formula	case	method	remark	result
a-InGaZnO4 (6.9 OH/nm²)	C atom (in a molecule with no bond to the surface; bonded to O and Mo; one of 6 alike) of intact adsorbed Mo(CO)6, coverage 0.86 per nm²	HSE06 ΔSCF on r2SCAN+rVV10 geometries	not checked against measurements; one small patch, and a learned potential made the glass; the surface is metastable, as it has a lower form	C 1s CLS relative to the C bonded to O and Mo in gas-phase molybdenum hexacarbonyl -1.14 eV
bare Si(100), with buckled dimers (p(2×2))	C atom (bonded to 3 H and C; one of 2 alike) of intact adsorbed iPrOH, coverage 0.85 per nm²	PBEsol ΔSCF on r2SCAN+rVV10 geometries	not checked against measurements	C 1s CLS referenced to C bonded to 3 H and C in the free iPrOH molecule, mean of 2 such atoms -0.23 eV
bare, unpassivated (10-10) GaN	C atom (bonded to 3 C) of intact adsorbed Pt(MeCp)Me3, coverage 1.01 per nm²	PBEsol ΔSCF on r2SCAN+rVV10 geometries	not checked against measurements; partly dissociated, with a bond stretched by over 18%; at best metastable, as a reacted form is lower	core-level C 1s binding-energy shift (relative to C bonded to 3 C and Pt in gaseous Pt(MeCp)Me3) -1.19 eV
clean W(110) surface	C atom (bonded to H and 2 C, and to W of the surface; C-C 1.44 to 1.45 Å, C-surface W 2.52 Å; one of 2 alike) of intact adsorbed benzaldehyde, coverage 0.88 per nm²	PBEsol ΔSCF on r2SCAN+rVV10 geometries	not checked against measurements	core-level C 1s binding-energy shift (relative to C bonded to H and 2 C in gaseous benzaldehyde, a mean over 2 such atoms, after adding the adsorbate-free surface's work function) -1.07 eV